| crystal | method | remark | ΔE_rxn (species adsorbed separately) [eV] |
|---|---|---|---|
| surface reaction CH3N_ads → CH2N_ads + H_ads on single-crystal Ru(10-11) | RPBE//rev-vdW-DF2 | not checked against measurements | 0.20 |
| reaction MoH2(Cp)* → MoH(Cp)* + H* on Mo(111) | r2SCAN+rVV10//rev-vdW-DF2 | this method puts whole depositions too far uphill | -0.14 |